First-principles data

According to HSE06 on r2SCAN geometries, a Zn atom (bonded to 4 O at 1.96 to 2.07 Å) in a-InGaZnO$_{4}$ (cooling rate 270 K/ps) (no defects, quench #5) (remark: such values missed their lab check; a learned potential made the glass; the sign means little, as η is near 1) has a ⁶⁷Zn C_Q of 14.9 MHz.
According to LAK on r2SCAN geometries, a Zn atom (bonded to 4 O; 3.59 Å from the defect) at an O vacancy holding one H (charge +1; as H on metal; the missing O was bonded to 3 In and 1 Ga; nearest metals Ga at 1.9 Å, In at 2.2 Å, In at 2.4 Å, In at 2.5 Å and Ga at 3.4 Å) in amorphous In-Ga-Zn oxide (In:Ga:Zn = 2:1:2) (remark: such values missed their lab check; a learned potential made the glass) has a ⁶⁷Zn C_Q of 24.1 MHz.
According to DFT-r2SCAN, a Zn atom (bonded to 3 O and 1 H; to 3 O without the defect; 1.65 Å from the defect) at interstitial H (charge -1; as H on metal; nearest metals Zn at 1.6 Å, Zn at 1.7 Å, In at 2.7 Å, Zn at 2.7 Å and In at 2.8 Å) in In-Zn-O in the amorphous phase (In:Zn at. ratio 1:3) (remark: such values missed their lab check; a learned potential made the glass; usually not the lowest form at this charge) has a ⁶⁷Zn C_Q of 18.7 MHz and a quadrupole asymmetry parameter η of 0.39.
At the LAK on r2SCAN geometries level, a Zn atom (bonded to 4 O at 1.89 to 2.24 Å) in amorphous In-Ga-Zn oxide (In:Ga:Zn = 10:1:1) (defect-free, quenched sample 2) (remark: such values missed their lab check; a learned potential made the glass) shows a ⁶⁷Zn C_Q of 30.9 MHz.
At the HSE06 on r2SCAN geometries level, a Zn atom (bonded to 4 O; 3.68 Å from the defect) at an O vacancy holding one H (charge +1; as H on metal; the missing O was bonded to 2 In and 2 Zn; nearest metals Zn at 2.0 Å, In at 2.2 Å, Zn at 2.2 Å, In at 2.3 Å and Ga at 3.7 Å) in amorphous InGaZnO_x (In/Ga/Zn molar ratio 5/1/6) (remark: such values missed their lab check; a learned potential made the glass) shows a ⁶⁷Zn C_Q of -17.9 MHz.
At the DFT-r2SCAN level, a Zn atom (bonded to 4 O; 3.27 Å from the defect) at an O vacancy holding one H (charge +1; as H on metal; the missing O was bonded to 1 Ga and 2 Zn; nearest metals Zn at 1.9 Å, Ga at 1.9 Å, Zn at 2.3 Å, Zn at 3.5 Å and In at 3.6 Å) in amorphous InGaZnO_x (In/Ga/Zn molar ratio 1/1/4) (remark: such values missed their lab check; a learned potential made the glass; the sign means little, as η is near 1) shows a ⁶⁷Zn C_Q of 11.9 MHz and a quadrupole asymmetry parameter η of 0.96.
According to HSE06 on r2SCAN geometries, a Zn atom (bonded to 4 O; 3.67 Å from the defect) at interstitial H (charge -1; as a hydroxyl; nearest metals Zn at 2.4 Å, Ga at 2.4 Å, Zn at 2.6 Å, Ga at 2.9 Å and Zn at 3.2 Å) in amorphous InGaZnO_x (In/Ga/Zn molar ratio 1/3/6) (remark: such values missed their lab check; a learned potential made the glass; it may ionize in a larger cell; metals trap two of the electrons, and in HSE06 such forms are almost never as stable as charge +1) has a ⁶⁷Zn C_Q of 35.0 MHz.
At the DFT-r2SCAN level, a Zn atom (bonded to 4 O; 2.84 Å from the defect) at interstitial H (charge -1; as a hydroxyl; nearest metals In at 2.3 Å, Zn at 2.5 Å, In at 2.6 Å, Zn at 2.8 Å and In at 2.9 Å) in amorphous InGaZnO_x (In/Ga/Zn molar ratio 4/2/3) (remark: such values missed their lab check; a learned potential made the glass; metals trap two of the electrons, and in HSE06 such forms are almost never as stable as charge +1; includes a lasting rearrangement of the glass) shows a ⁶⁷Zn C_Q of 28.6 MHz and a quadrupole asymmetry parameter η of 0.66.
At the LAK on r2SCAN geometries level, a Zn atom (bonded to 4 O; 3.44 Å from the defect) at an O vacancy holding one H (charge -1; as H on metal; the missing O was bonded to 4 Zn; nearest metals Zn at 1.8 Å, Zn at 1.9 Å, Zn at 2.2 Å, Zn at 2.8 Å and Zn at 3.4 Å) in amorphous In-Zn oxide (In:Zn = 1:5) (remark: such values missed their lab check; a learned potential made the glass; it may ionize in a larger cell; metals trap two of the electrons, and in HSE06 such forms are almost never as stable as charge +1) shows a ⁶⁷Zn C_Q of 22.8 MHz.
At the HSE06 on r2SCAN geometries level, a Zn atom (bonded to 4 O; 3.08 Å from the defect) at an O vacancy holding two H (charge +2; as one H on metal and a hydroxyl; the missing O was bonded to 1 In, 1 Ga and 2 Zn; nearest metals Zn at 1.7 Å, Ga at 2.0 Å, Zn at 2.1 Å, In at 3.0 Å and Ga at 3.4 Å) in amorphous In-Ga-Zn oxide (In:Ga:Zn = 3:1:2) (remark: such values missed their lab check; a learned potential made the glass; includes a lasting rearrangement of the glass) shows a ⁶⁷Zn C_Q of 25.2 MHz.
At the LAK on r2SCAN geometries level, a Zn atom (bonded to 5 O; 2.94 Å from the defect) at an O vacancy holding two H (charge 0; as two H on metals; the missing O was bonded to 2 In and 2 Zn; nearest metals Zn at 1.9 Å, In at 2.1 Å, In at 2.2 Å, Zn at 3.0 Å and Zn at 3.3 Å) in amorphous In-Zn oxide (In:Zn = 1:2) (remark: such values missed their lab check; a learned potential made the glass) shows a ⁶⁷Zn C_Q of -17.8 MHz.